First-principles data

sinoite (Si₂N₂O), nitrogen–silicon divacancy, charge 0, spin 1/2, about C1 symmetry, nucleus: Si with 1 O at 1.62 Å and 3 N at 1.72 to 1.74 Å, 4.26 Å from the atom with the most spin by PBEsol on HSE06 geometries -> Voronoi atomic spin population ρ 0.000 electrons
β-Si3N4 [P63/m], O on N's site next to a vacancy of N, charge +1, spin 1/2, on the N site with 3 Si at a mean 1.73 Å and the N site with 3 Si at a mean 1.74 Å, about Cs symmetry, nucleus: Si with 3 N at 1.71 Å, 2.51 Å from the atom with the most spin by PBEsol on HSE06 geometries (remark: this charge is never the stable one) -> Voronoi atomic spin population ρ 0.204 electrons
diamond cubic Si, defect pair of a substitutional Al atom and a Fe interstitial defect, charge 0, spin 3/2, about Cs symmetry, nucleus: Si with 4 Si at 2.36 to 2.42 Å and 1 Fe at 2.72 Å, 2.72 Å from the atom with the most spin, mean of 2 alike by DFT-HSE06 -> Voronoi atomic spin population ρ 0.009 electrons, net s-electron spin within the atom's projector augmented-wave sphere 0.002 electrons, Np↑ − Np↓ in the atom's PAW sphere 0.005 electrons
monoclinic HfO₂ [P2₁/c], defect pair of Al substituting for Hf and N substituting for O, charge -1, spin 1/2, on the O site with 3 Hf at a mean 2.08 Å, about C1 symmetry, nucleus: Hf with 6 O at 2.04 to 2.27 Å and 1 N at 2.20 Å, 2.2 Å from the atom with the most spin by DD-PBE0 on HSE06 geometries (remark: this charge is never the stable one) -> Voronoi atomic spin population ρ -0.005 electrons
4H-SiC [P63mc], interstitial Ni, 4H polytype, charge +1, spin 1/2, about Cs symmetry, nucleus: Si with 4 C at 1.85 to 2.00 Å and 1 Ni at 2.26 Å, 2.26 Å from the atom with the most spin by DD-PBE0 on HSE06 geometries -> Voronoi atomic spin population ρ 0.019 electrons
bixbyite In2O3 [Ia-3], Cu on In's site, charge 0, spin 1, on the In site with 6 O at a mean 2.18 Å, about S6 symmetry, nucleus: Cu with 6 O at 2.05 to 2.06 Å, part of the defect and with the most spin by r2SCAN on HSE06 geometries -> Voronoi atomic spin population ρ 0.964 electrons
alpha-quartz SiO2 [P3221], vacancy of Si next to interstitial H, charge +1, spin 1, about C1 symmetry, nucleus: Si with 4 O at 1.61 to 1.62 Å, 3.29 Å from the atom with the most spin by DD-PBE0 on HSE06 geometries -> Voronoi atomic spin population ρ 0.000 electrons
ordered Hf₀.₅Zr₀.₅O₂ [Pc], vacant Hf site, polar orthorhombic phase, Hf and Zr in alternate (001) planes, charge -1, spin 1/2, about C1 symmetry, nucleus: Hf with 7 O at 2.08 to 2.29 Å, 2.98 Å from the atom with the most spin by PBEsol on HSE06 geometries (remark: the state is in doubt) -> Voronoi atomic spin population ρ 0.009 electrons